Computed values

crystal; symmetry; theory; remark; energy of formation [eV per atom]
orthorhombic Mg3RhGa2; Immm; WC; doubtful: it includes the strain energy of another functional's geometry; -0.34
orthorhombic K2PdS2; Cmc21; DFT-r2SCAN; -; -1.08